Computed values

Compound & Case & Theory & Remark & Result \\
\hline
single Ti-for-Si substitution 0.7 Å deep in the Si/Ti-terminated TiSi(210) slab & setting with a > c > b & BEEF-vdW on rescaled rev-vdW-DF2 geometries & the same calculation in rev-vdW-DF2 missed its lab check on pure metals & formation energy of substitutional Ti on the Si site (referenced to the elemental solids) 2.40 eV; E$_{seg}$ (vs. equivalent site 5.0 Å deep, negative when this site is preferred) -0.26 eV \\
Mg_W in a-W$_{39}$Si$_{23}$N$_{38}$ & site-averaged & RPBE on r²SCAN geometries & not checked against measurements; a learned potential made the glass & formation energy of the substitutional atom, bulk Mg and W references -0.40 eV \\
Y_Cu in a-Cu$_{50}$Zr$_{50}$ & site-averaged & PBEsol on r²SCAN geometries & not checked against measurements; a learned potential made the glass & formation energy of the substitutional atom, bulk Y and Cu references 1.40 eV \\
substitutional Zr at the Si site 3.0 Å below the Co/Si-terminated CoSi(100) surface & - & RPBE on rescaled rev-vdW-DF2 geometries & the same calculation in rev-vdW-DF2 missed its lab check on pure metals; the clean slab may be magnetic & formation energy of substitutional Zr on the Si site (referenced to the elemental solids) 1.21 eV \\
substitutional Rh at the Ti site 2.8 Å below the Si/Ti-terminated C54-TiSi$_{2}$(131) surface & indices refer to a cell with a < b < c & r²SCAN+rVV10 on rescaled rev-vdW-DF2 geometries & the same calculation in rev-vdW-DF2 missed its lab check on pure metals & formation energy of substitutional Rh on the Ti site (referenced to the elemental solids) 0.73 eV; E$_{seg}$ (vs. equivalent site 4.6 Å deep, negative when this site is preferred) 0.32 eV \\
Li_Zr in a-ZrB$_{2}$ & site-averaged & DFT (r2SCAN) & not checked against measurements; a learned potential made the glass & formation energy of the substitutional atom, bulk Li and Zr references 1.70 eV \\
Ti$_{5}$Si$_{3}$(0001) slab with one W atom substituted at the Si site 2.6 Å below its Si/Ti-terminated surface & - & rev-vdW-DF2 & this method missed its lab check on pure metals & formation energy of substitutional W on the Si site (referenced to the elemental solids) 2.80 eV \\
Au_Ni in a-Ni$_{50}$Ta$_{50}$ & site-averaged & PBEsol on r²SCAN geometries & not checked against measurements; a learned potential made the glass; only 2 sites gave a value & formation energy of the substitutional atom, bulk Au and Ni references 0.74 eV \\
Zr in place of one Ti atom in the top plane of the Ti(0001) surface & - & BEEF-vdW on rescaled rev-vdW-DF2 geometries & the same calculation in rev-vdW-DF2 missed its lab check on pure metals; magnetic, but relaxed without spin & formation energy of substitutional Zr on the Ti site (referenced to the elemental solids) -0.13 eV; E$_{seg}$ (vs. equivalent site 4.5 Å deep, negative when this site is preferred) -0.33 eV \\
Si_Cu in a-Cu$_{50}$Zr$_{50}$ & site-averaged & DFT (r2SCAN) & not checked against measurements; a learned potential made the glass & formation energy of the substitutional atom, bulk Si and Cu references -1.42 eV \\
Sb in place of one Mo atom 3.0 Å below the Mo(100) surface & - & r²SCAN+rVV10 on rescaled rev-vdW-DF2 geometries & the same calculation in rev-vdW-DF2 missed its lab check on pure metals & substitution energy of Sb for Mo (Sb referenced to gas-phase SbH$_{3}$ minus 3/2 H$_{2}$, Mo to solid Mo) -0.79 eV; E$_{seg}$ (vs. equivalent site 4.6 Å deep, negative when this site is preferred) -0.47 eV \\
one Pd atom filling a single Ta vacancy 4.0 Å beneath the Al-terminated (110) facet of Al$_{3}$Ta & - & BEEF-vdW on rescaled rev-vdW-DF2 geometries & the same calculation in rev-vdW-DF2 missed its lab check on pure metals & formation energy of substitutional Pd on the Ta site (referenced to the elemental solids) 0.07 eV \\
K_Ta in a-Ir$_{45}$Ta$_{55}$ & site-averaged & RPBE on r²SCAN geometries & not checked against measurements; a learned potential made the glass; only 2 sites gave a value & formation energy of the substitutional atom, bulk K and Ta references 6.13 eV \\
one Ag atom filling a single Si vacancy 5.4 Å beneath the Sc-terminated (010) facet of ScSi & unit-cell axes c < a < b & BEEF-vdW on rescaled rev-vdW-DF2 geometries & the same calculation in rev-vdW-DF2 missed its lab check on pure metals & formation energy of substitutional Ag on the Si site (referenced to the elemental solids) 1.97 eV \\
Cu-for-N substitution at one site 2.1 Å below the TiN(100) surface & - & BEEF-vdW on rescaled rev-vdW-DF2 geometries & the same calculation in rev-vdW-DF2 missed its lab check on pure metals & substitution energy E$_{sub}$, Cu on N site, μ_Cu = μ(bulk Cu), μ_N = μ(NH$_{3}$, gas) − 3/2 μ(H$_{2}$) 5.35 eV \\
isolated F impurity on an outermost-layer site of the (100) surface of ferromagnetic Ni & structural relaxation displaces fluorine from the site & rev-vdW-DF2 & this method missed its lab check on pure metals & formation energy of substitutional F on the Ni site, with μ_F from gas-phase HF − ½ H$_{2}$ and μ_Ni from ferromagnetic bulk Ni -0.09 eV; E$_{seg}$ (vs. equivalent site 5.2 Å deep, negative when this site is preferred) -3.06 eV \\